First-principles data

ZnSnBi2(11-20) surface in R3m, d_slab = 6.9 Å by PBE+D3(BJ) -> electronic density of states near the Fermi level (within about 0.2 eV) 0.583 states/eV per atom
ZrGeSi4N8 in Pm by vdW-DF-C09 (remark: doubtful: it includes the strain energy of another functional's geometry) -> formation energy from the elements -1.12 eV per atom
PtCuAl3 in P3m1 by RPBE -> electronic density of states near the Fermi level (within about 0.4 eV) 0.216 states/eV per atom
MgO(001) surface in Fm-3m, d_slab = 10.5 Å by PW91 -> surface energy per unit area 0.91 J/m2 [lab value: surface energy = 1.15 J/m² (rock-salt, (001) face)]
Cd2Zn3S3Se2 in R3m by Stillinger-Weber (force field) -> bulk modulus B_0 73 GPa
Sr2TiNbO6 in P4/mmm by DFT (PBE) -> lattice constant a 5.657 Å, lattice parameter c 4.015 Å
Si3CGe2 in P3m1 by DFT (PBE) -> lattice constant a 3.671 Å, lattice parameter c 18.50 Å
Ba2ZrSnO6 in P4/mmm by DFT-LDA -> V/N 14.1 Å³ per atom
SrCuP in P63/mmc, Te substituting for P, 1 in 8 by DFT-LDA (remark: doubtful) -> electronic density of states near the Fermi level (within about 0.4 eV) 0.233 states/eV per atom
ScIn2N3 in Cmc21, (100) surface, 16.0 Å film by HSEsol -> computed direct gap E_g,dir 2.363 eV
GaAl2N2As(100) surface in P2_1, d_slab = 10.3 Å by PBE+D3(BJ) -> electron affinity (EA) 3.83 eV
2H-SnS2, two-dimensional structure, layer count 3 by DFT-LDA -> ionization potential 6.83 eV [lab value: SnS2 (P-3m1): ionisation energy = 6.44 eV (single crystal, 300 K, slight surface contamination, possible band bending, XPS)]